Task: estimate the HISS result for a C_O-V_O pair in m-HfO₂ (on the O site with 4 Hf neighbours at a mean 2.20 Å and the O site with 3 Hf neighbours at a mean 2.08 Å, net spin 0 μB at charge 0 and 1 μB at charge -1) (remark: such values missed their lab check).
Answer: vertical photoluminescence energy for electron capture at charge 0 0.29 eV and vertical excitation energy from the defect level to the CBM, initial charge state -1 2.55 eV

Task: estimate the DD-r2SCAN result for a C_Si-C_Si pair in beta-Si₃N₄ (net spin 0 μB at charge 0 and 1 μB at charge -1, in a metastable form at charge 0) (remark: one charge is never the lowest (negative U); the pair isn't bound at some charges; such values missed their lab check).
Answer: vertical photoluminescence energy for electron capture at charge 0 2.66 eV, vertical excitation energy from the defect level to the CBM, initial charge state -1 4.62 eV, E_em^vert (h⁺ capture, initial q = -1) 2.33 eV and E_opt (vertical), hole photoionization to the valence band from charge 0 4.29 eV

Task: estimate the DD-r2SCAN result for Pd on C's site in C [Fd-3m] (net spin 1 μB at charge +1 and 2 μB at charge 0) (remark: the spin is unsure; such values missed their lab check).
Answer: vertical photoluminescence energy for electron capture at charge +1 2.99 eV, vertical excitation energy from the defect level to the CBM, initial charge state 0 3.49 eV, E_em^vert (h⁺ capture, initial q = 0) 2.09 eV and E_opt (vertical), hole photoionization to the valence band from charge +1 2.60 eV

Q: What does HSE06 hybrid DFT give for Au_Hf in ordered Hf₀.₅Zr₀.₅O₂ [Pc, no. 7] (net spin 1 μB at charge 0 and 0 μB at charge -1) (remark: such energies were too low in their lab check)?
A: The vertical photoluminescence energy for electron capture at charge 0 is 2.97 eV and the vertical excitation energy from the defect level to the CBM, initial charge state -1 is 5.23 eV.

Q: What does DD-r2SCAN give for a Mg_Ga-V_Ga pair in beta-Ga₂O₃ (on the Ga site with 4 O neighbours at a mean 1.84 Å and the Ga site with 6 O neighbours at a mean 2.00 Å, net spin 1 μB at charge +1 and 2 μB at charge 0, in a metastable form at charge +1 and 0) (remark: the same atoms are lower as another defect; may be a broken-symmetry spin state; one charge is never the lowest (negative U); the pair isn't bound at some charges; such values missed their lab check)?
A: The vertical photoluminescence energy for electron capture at charge +1 is 2.32 eV and the vertical excitation energy from the defect level to the CBM, initial charge state 0 is 4.93 eV.

Task: estimate the r2SCAN meta-GGA result for a Pt_Si-Fᵢ pair in Si (net spin 0 μB at charge +1 and 1 μB at charge 0, in a metastable form at charge +1) (remark: such energies were too low in their lab check).
Answer: vertical photoluminescence energy for electron capture at charge +1 0.28 eV, vertical excitation energy from the defect level to the CBM, initial charge state 0 0.47 eV, E_em^vert (h⁺ capture, initial q = 0) 0.30 eV and E_opt (vertical), hole photoionization to the valence band from charge +1 0.49 eV

Q: What does DD-r2SCAN give for a C_N-V_Al pair in AlN (aluminum nitride) (net spin 1 μB at charge +1 and 0 μB at charge 0, in a metastable form at charge +1) (remark: it has rearranged away from the named sites; one charge is never the lowest (negative U); the same atoms are lower as another defect; such values missed their lab check)?
A: The vertical photoluminescence energy for electron capture at charge +1 is 3.00 eV, the vertical excitation energy from the defect level to the CBM, initial charge state 0 is 4.96 eV, the E_em^vert (h⁺ capture, initial q = 0) is 1.69 eV and the E_opt (vertical), hole photoionization to the valence band from charge +1 is 3.65 eV.

Task: estimate the HISS result for C_O in sapphire (Al₂O₃) (net spin 0 μB at charge +4 and 1 μB at charge +3) (remark: it has rearranged away from the named sites; the same atoms are lower as another defect; an unsure charge correction; such values missed their lab check).
Answer: vertical photoluminescence energy for electron capture at charge +4 5.33 eV, vertical excitation energy from the defect level to the CBM, initial charge state +3 9.25 eV, E_em^vert (h⁺ capture, initial q = +3) 0.19 eV and E_opt (vertical), hole photoionization to the valence band from charge +4 4.12 eV

Task: estimate the DD-r2SCAN result for Zn_Zr in baddeleyite (ZrO₂) (net spin 2 μB at charge +2 and 1 μB at charge +1) (remark: the same atoms are lower as another defect; one charge is never the lowest (negative U); such values missed their lab check).
Answer: vertical photoluminescence energy for electron capture at charge +2 3.48 eV

Task: estimate the HSE06 hybrid DFT result for N_B in c-BN (net spin 1 μB at charge -1 and 0 μB at charge -2, in a metastable form at charge -1) (remark: such energies were too low in their lab check).
Answer: vertical photoluminescence energy for electron capture at charge -1 0.19 eV, vertical excitation energy from the defect level to the CBM, initial charge state -2 1.80 eV, E_em^vert (h⁺ capture, initial q = -2) 3.99 eV and E_opt (vertical), hole photoionization to the valence band from charge -1 5.60 eV

Q: What does HISS give for a S_O-Zr_Si pair in quartz (SiO₂) [P3₂21, no. 154] (net spin 0 μB at charge +2 and 1 μB at charge +1, in a metastable form at charge +1) (remark: it has rearranged away from the named sites; a lower electronic state was found; such values missed their lab check)?
A: The vertical photoluminescence energy for electron capture at charge +2 is 2.88 eV and the E_opt (vertical), hole photoionization to the valence band from charge +2 is 6.09 eV.

Q: What does HISS give for Au_Mg in MgO (magnesium oxide) (net spin 2 μB at charge +1 and 1 μB at charge 0) (remark: the spin is unsure; such values missed their lab check)?
A: The vertical photoluminescence energy for electron capture at charge +1 is 3.39 eV, the vertical excitation energy from the defect level to the CBM, initial charge state 0 is 6.24 eV, the E_em^vert (h⁺ capture, initial q = 0) is 1.57 eV and the E_opt (vertical), hole photoionization to the valence band from charge +1 is 4.42 eV.

Task: estimate the HISS result for Ptᵢ in GaAs (gallium arsenide) (net spin 1 μB at charge +1 and 0 μB at charge 0) (remark: such values missed their lab check).
Answer: vertical photoluminescence energy for electron capture at charge +1 0.99 eV, vertical excitation energy from the defect level to the CBM, initial charge state 0 1.60 eV, E_em^vert (h⁺ capture, initial q = 0) 0.12 eV and E_opt (vertical), hole photoionization to the valence band from charge +1 0.73 eV

Q: What does DD-r2SCAN give for Zn_Si in 3C-SiC (net spin 1 μB at charge -1 and 0 μB at charge -2) (remark: such values missed their lab check)?
A: The vertical photoluminescence energy for electron capture at charge -1 is 0.67 eV, the vertical excitation energy from the defect level to the CBM, initial charge state -2 is 1.47 eV, the E_em^vert (h⁺ capture, initial q = -2) is 1.14 eV and the E_opt (vertical), hole photoionization to the valence band from charge -1 is 1.93 eV.

Task: estimate the HISS result for Cu_Ti in rutile TiO₂ (net spin 5 μB at charge +2 and 4 μB at charge +1, in a metastable form at charge +1) (remark: the same atoms are lower as another defect; depends on the cell's size; such values missed their lab check).
Answer: vertical photoluminescence energy for electron capture at charge +2 2.04 eV

Task: estimate the DD-r2SCAN result for Cu_La in hexagonal La₂O₃ (net spin 1 μB at charge -1 and 0 μB at charge -2) (remark: it has rearranged away from the named sites; the host also self-traps holes; such values missed their lab check).
Answer: E_em^vert (h⁺ capture, initial q = -2) 1.43 eV and E_opt (vertical), hole photoionization to the valence band from charge -1 5.28 eV

Task: estimate the r2SCAN meta-GGA result for Ni_Y in bixbyite Y₂O₃ (on the Y site with 6 O neighbours at a mean 2.28 Å, net spin 0 μB at charge +1 and 1 μB at charge 0) (remark: a lower electronic state was found; such energies were too low in their lab check).
Answer: vertical photoluminescence energy for electron capture at charge +1 2.52 eV